DFT results

Task: estimate the r2SCAN meta-GGA result for Ba3Pd7Ga2 (R-3m).
Answer: Ba 5p electron count per atom (filled states) 5.9, occupied Ba 5p band centre relative to EF -13.86 eV, Pd 4d electron count per atom (filled states) 9.5, occupied Pd 4d band centre relative to EF -2.95 eV, Ga 4s electron count per atom (filled states) 1.3 and occupied Ga 4s band centre relative to EF -6.76 eV

Task: estimate the r2SCAN meta-GGA result for tetragonal Sc5CoRu4 (P4/mmm, No. 123).
Answer: Sc 3d electron count per atom (filled states) 1.8, occupied Sc 3d band centre relative to EF -1.75 eV, Co 3d electron count per atom (filled states) 7.9, occupied Co 3d band centre relative to EF -1.46 eV, Ru 4d electron count per atom (filled states) 7.6 and occupied Ru 4d band centre relative to EF -1.66 eV

Task: estimate the r2SCAN meta-GGA result for tetragonal Ca4ScMg5 (P4/mmm, No. 123).
Answer: Sc 3d electron count per atom (filled states) 2.1 and occupied Sc 3d band centre relative to EF -0.84 eV

Task: estimate the r2SCAN+U+rVV10 result for monoclinic CsV(C2O4)2·6H2O (C2/m, No. 12).
Answer: C 2p electron count per atom (filled states) 1.9, mean energy of the filled carbon 2p states measured from the valence band edge -7.23 eV, O 2p electron count per atom (filled states) 4.8 and mean energy of the filled oxygen 2p states measured from the valence band edge -4.47 eV

Task: estimate the r2SCAN meta-GGA result for cubic Hf3N4 (I-43d, No. 220).
Answer: Hf 5d electron count per atom (filled states) 2.0, mean energy of the filled hafnium 5d states measured from the valence band edge -3.78 eV, N 2p electron count per atom (filled states) 4.2 and mean energy of the filled nitrogen 2p states measured from the valence band edge -3.23 eV

Q: What does r2SCAN meta-GGA give for orthorhombic SrPd2Ga5 (Immm, No. 71)?
A: The Pd 4d electron count per atom (filled states) is 9.3, the occupied Pd 4d band centre relative to EF is -3.85 eV, the Ga 4s electron count per atom (filled states) is 1.1, the occupied Ga 4s band centre relative to EF is -6.34 eV, the Ga 4p electron count per atom (filled states) is 2.1 and the occupied Ga 4p band centre relative to EF is -3.42 eV.

Q: What does r2SCAN+rVV10 give for monoclinic Zn(HSeO3)2·2H2O (P21/c, No. 14)?
A: The Zn 3d electron count per atom (filled states) is 10, the mean energy of the filled zinc 3d states measured from the valence band edge is -3.62 eV, the H 1s electron count per atom (filled states) is 0.4, the mean energy of the filled hydrogen 1s states measured from the valence band edge is -6.86 eV, the Se 4p electron count per atom (filled states) is 2.1 and the mean energy of the filled selenium 4p states measured from the valence band edge is -4.73 eV.

Task: estimate the r2SCAN meta-GGA result for tetragonal Sr2Pt3GaAl4 (P-4m2, No. 115).
Answer: Al 3p electron count per atom (filled states) 2.2 and occupied Al 3p band centre relative to EF -3.26 eV

Q: What does r2SCAN meta-GGA give for Eu2(HPO3)3 (P-1)?
A: The Eu 5d electron count per atom (filled states) is 1.1, the mean energy of the filled europium 5d states measured from the valence band edge is -3.32 eV, the Eu 4f electron count per atom (filled states) is 6.2, the mean energy of the filled europium 4f states measured from the valence band edge is -0.99 eV, the H 1s electron count per atom (filled states) is 1.1 and the mean energy of the filled hydrogen 1s states measured from the valence band edge is -3.96 eV.

Task: estimate the r2SCAN meta-GGA result for ScGa7N8 (Cm).
Answer: N 2p electron count per atom (filled states) 4.3 and mean energy of the filled nitrogen 2p states measured from the valence band edge -2.36 eV

Q: What does r2SCAN+rVV10 give for orthorhombic BiCl2F (Immm, No. 71)?
A: The F 2p electron count per atom (filled states) is 5.6 and the mean energy of the filled fluorine 2p states measured from the valence band edge is -3.64 eV.

Q: What does r2SCAN+rVV10 give for monoclinic FeNb4S8 (C2/m, No. 12)?
A: The Fe 3d electron count per atom (filled states) is 6.5, the occupied Fe 3d band centre relative to EF is -3.05 eV, the Nb 4d electron count per atom (filled states) is 4.1, the S 3p electron count per atom (filled states) is 4.4 and the occupied S 3p band centre relative to EF is -3.65 eV.

Q: What does r2SCAN meta-GGA give for monoclinic Cu6Au2Ga (C2/m, No. 12)?
A: The Cu 3d electron count per atom (filled states) is 9.8, the occupied Cu 3d band centre relative to EF is -2.96 eV, the Au 5d electron count per atom (filled states) is 9.7, the occupied Au 5d band centre relative to EF is -5.04 eV, the Ga 4s electron count per atom (filled states) is 1.4 and the occupied Ga 4s band centre relative to EF is -7.09 eV.

Q: What does r2SCAN+rVV10 give for trigonal RbYMgBr6 (P-31c, No. 163)?
A: The Rb 4p electron count per atom (filled states) is 6.0, the mean energy of the filled rubidium 4p states measured from the valence band edge is -8.74 eV, the Y 4d electron count per atom (filled states) is 1.6, the Br 4p electron count per atom (filled states) is 5.6 and the mean energy of the filled bromine 4p states measured from the valence band edge is -1.04 eV.

Task: estimate the r2SCAN+U result for orthorhombic CoPdPt2O6 (Cmmm, No. 65).
Answer: Co 3d electron count per atom (filled states) 7.2, mean energy of the filled cobalt 3d states measured from the valence band edge -3.49 eV, Pd 4d electron count per atom (filled states) 8.5, mean energy of the filled palladium 4d states measured from the valence band edge -2.62 eV, Pt 5d electron count per atom (filled states) 7.7 and mean energy of the filled platinum 5d states measured from the valence band edge -4.30 eV

Q: What does r2SCAN meta-GGA give for hexagonal Ca6InN5 (P63/mcm, No. 193)?
A: The In 5s electron count per atom (filled states) is 1.0, the mean energy of the filled indium 5s states measured from the valence band edge is -6.35 eV, the In 5p electron count per atom (filled states) is 1.7, the mean energy of the filled indium 5p states measured from the valence band edge is -4.19 eV, the N 2p electron count per atom (filled states) is 4.7 and the mean energy of the filled nitrogen 2p states measured from the valence band edge is -0.89 eV.

Task: estimate the r2SCAN meta-GGA result for orthorhombic BaMgPd2In4 (Amm2, No. 38).
Answer: Ba 5p electron count per atom (filled states) 5.9, occupied Ba 5p band centre relative to EF -13.54 eV, Pd 4d electron count per atom (filled states) 9.4, occupied Pd 4d band centre relative to EF -3.17 eV, In 5s electron count per atom (filled states) 1.2 and occupied In 5s band centre relative to EF -5.56 eV

Q: What does r2SCAN meta-GGA give for monoclinic Ca3USc2As6 (C2/m, No. 12)?
A: The As 4p electron count per atom (filled states) is 4.2 and the mean energy of the filled arsenic 4p states measured from the valence band edge is -1.51 eV.

Task: estimate the r2SCAN meta-GGA result for tetragonal BaZnInSn2 (I-4m2, No. 119).
Answer: In 5p electron count per atom (filled states) 2.3, occupied In 5p band centre relative to EF -3.94 eV, Sn 5s electron count per atom (filled states) 1.5, occupied Sn 5s band centre relative to EF -7.88 eV, Sn 5p electron count per atom (filled states) 3.3 and occupied Sn 5p band centre relative to EF -3.02 eV

Task: estimate the r2SCAN meta-GGA result for NiPt3 (C2/m).
Answer: Ni 3d electron count per atom (filled states) 8.6, occupied Ni 3d band centre relative to EF -2.28 eV, Pt 5d electron count per atom (filled states) 9.0 and occupied Pt 5d band centre relative to EF -3.53 eV

Q: What does r2SCAN meta-GGA give for rhombohedral Cs2Hg3CdF12 (R-3m, No. 166)?
A: The F 2p electron count per atom (filled states) is 5.7 and the occupied F 2p band centre relative to EF is -2.65 eV.

Task: estimate the r2SCAN meta-GGA result for trigonal MgSc2S3 (P-3m1, No. 164).
Answer: Sc 3d electron count per atom (filled states) 2.0, S 3p electron count per atom (filled states) 5.0 and occupied S 3p band centre relative to EF -5.42 eV

Q: What does r2SCAN meta-GGA give for triclinic GaPO3S (P1, No. 1)?
A: The Ga 4s electron count per atom (filled states) is 0.6, the mean energy of the filled gallium 4s states measured from the valence band edge is -7.44 eV, the Ga 4p electron count per atom (filled states) is 0.9, the mean energy of the filled gallium 4p states measured from the valence band edge is -4.77 eV, the P 3p electron count per atom (filled states) is 1.2 and the mean energy of the filled phosphorus 3p states measured from the valence band edge is -5.57 eV.

Q: What does r2SCAN meta-GGA give for PrRhSn (P-62m)?
A: The Sn 5p electron count per atom (filled states) is 2.7 and the occupied Sn 5p band centre relative to EF is -2.63 eV.

Q: What does r2SCAN meta-GGA give for LiAlO2 (I41/amd)?
A: The Al 3p electron count per atom (filled states) is 0.7, the mean energy of the filled aluminum 3p states measured from the valence band edge is -3.86 eV, the O 2p electron count per atom (filled states) is 5.3 and the mean energy of the filled oxygen 2p states measured from the valence band edge is -2.37 eV.

Task: estimate the r2SCAN meta-GGA result for hexagonal TiRhPt (P63/mmc, No. 194).
Answer: Ti 3d electron count per atom (filled states) 2.7, occupied Ti 3d band centre relative to EF -2.81 eV, Rh 4d electron count per atom (filled states) 8.4, occupied Rh 4d band centre relative to EF -2.96 eV, Pt 5d electron count per atom (filled states) 8.9 and occupied Pt 5d band centre relative to EF -3.94 eV

Q: What does r2SCAN meta-GGA give for hexagonal Hf3NiCu2Zn3 (P-62m, No. 189)?
A: The Hf 5d electron count per atom (filled states) is 3.4, the occupied Hf 5d band centre relative to EF is -2.22 eV, the Ni 3d electron count per atom (filled states) is 9.0, the occupied Ni 3d band centre relative to EF is -1.90 eV, the Cu 3d electron count per atom (filled states) is 9.6 and the occupied Cu 3d band centre relative to EF is -3.79 eV.

Q: What does r2SCAN meta-GGA give for schafarzikite-type ZnSb2O4?
A: The Zn 3d electron count per atom (filled states) is 9.9, the mean energy of the filled zinc 3d states measured from the valence band edge is -4.22 eV, the Sb 5s electron count per atom (filled states) is 1.5, the mean energy of the filled antimony 5s states measured from the valence band edge is -6.11 eV, the Sb 5p electron count per atom (filled states) is 1.6 and the mean energy of the filled antimony 5p states measured from the valence band edge is -3.37 eV.

Q: What does r2SCAN+U give for LaMnFeO5 (Pbam)?
A: The Fe 3d electron count per atom (filled states) is 5.7, the mean energy of the filled iron 3d states measured from the valence band edge is -5.90 eV, the O 2p electron count per atom (filled states) is 4.9 and the mean energy of the filled oxygen 2p states measured from the valence band edge is -3.04 eV.

Q: What does r2SCAN meta-GGA give for orthorhombic La3Ru2Ga9 (Immm, No. 71)?
A: The Ga 4s electron count per atom (filled states) is 1.0, the occupied Ga 4s band centre relative to EF is -6.76 eV, the Ga 4p electron count per atom (filled states) is 2.0 and the occupied Ga 4p band centre relative to EF is -3.20 eV.

Q: What does r2SCAN+rVV10 give for triclinic C18H18ClNO (P-1, No. 2)?
A: The C 2p electron count per atom (filled states) is 2.8, the mean energy of the filled carbon 2p states measured from the valence band edge is -4.89 eV, the H 1s electron count per atom (filled states) is 0.7, the mean energy of the filled hydrogen 1s states measured from the valence band edge is -5.69 eV, the O 2p electron count per atom (filled states) is 4.7 and the mean energy of the filled oxygen 2p states measured from the valence band edge is -3.08 eV.

Task: estimate the r2SCAN+rVV10 result for triclinic C16H26Cu2N4O12 (P-1, No. 2).
Answer: C 2p electron count per atom (filled states) 2.5, mean energy of the filled carbon 2p states measured from the valence band edge -5.71 eV, O 2p electron count per atom (filled states) 4.8 and mean energy of the filled oxygen 2p states measured from the valence band edge -4.31 eV